Calculated properties

trigonal Cs2IrF6 [No. 164]
functional: r²SCAN
quadrupole coupling size (Ir): 871 MHz
highest NQR line (Ir): 436 MHz

orthorhombic Cs2RbPdO2 [No. 58]
functional: r2SCAN+rVV10
mean Bader basin volume (Cs): 34.6 Å³
mean Bader basin volume (Rb): 26.8 Å³
mean Bader basin volume (Pd): 30.8 Å³
mean Bader basin volume (O): 16.5 Å³

β-BaAlF5, fluorine self-interstitial, at the defect's most favorable μ limit
functional: r2SCAN with HSE06 band edges
formation energy with Fermi level in mid gap: -0.20 eV

orthorhombic Hf4IrCu3 [No. 47], 193Ir Mössbauer spectrum
functional: r²SCAN
quadrupole splitting (Ir): 1.88 mm/s
field gradient Vzz (Ir): 12.1 ×10²¹ V/m²
field gradient's asymmetry (Ir): 0.15

hexagonal La3PdPt2Pb3 [No. 189]
functional: r²SCAN
field gradient Vzz (Pd): -0.30 ×10²¹ V/m²

tetragonal SrLa2Ga2 [No. 127]
functional: r²SCAN
field gradient Vzz (Ga): -1.16 ×10²¹ V/m²
field gradient's asymmetry (Ga): 0.43
quadrupole coupling size (Ga): 4.81 MHz
highest NQR line (Ga): 2.47 MHz

orthorhombic RbIrWO6 [No. 74]
functional: r²SCAN
Curie Weiss temperature: -6.2 K

La12RuIr6 [R-3]
functional: r²SCAN
field gradient Vzz (Ir): -22.2 ×10²¹ V/m²
field gradient's asymmetry (Ir): 0.71

triclinic Cu4Mo5O17 [No. 2], electrons in the conduction band
functional: r2SCAN + spin-orbit coupling
remark: The undoped crystal's own electrons and holes change the coefficient by 10 μV/K or more up to 10¹⁸ per cm³ at 600 K and up to 10¹⁹ at 900 K, and the second set's often at heavier doping and lower temperature too. Those values hang on the gap, and on giving electrons and holes the same relaxation time. r2SCAN usually makes a gap too narrow. HSE06 gives these bands a gap of 1.65 eV; The electrons are so heavy that they may hop rather than move in bands, which the calculation assumes
highest power factor over relaxation time (300 K): 4.5 ×10¹⁰ W/(m K² s)
highest power factor over relaxation time (600 K): 5.4 ×10¹⁰ W/(m K² s)
highest power factor over relaxation time (900 K): 6.2 ×10¹⁰ W/(m K² s)

orthorhombic Ca5Au2Ga2 [No. 64], 197Au Mössbauer spectrum
functional: r²SCAN
quadrupole splitting (Au): -0.34 mm/s
field gradient Vzz (Au): -2.98 ×10²¹ V/m²
field gradient's asymmetry (Au): 0.69

Bi3O4Cl [C2/c], electrons
functional: r2SCAN + spin-orbit coupling
Seebeck coefficient at 300 K (doping 1e+21 per cm³): -33 μV/K

rhombohedral BaMgAu4Zn2 [No. 166]
functional: r²SCAN
field gradient's asymmetry (Mg): 0.00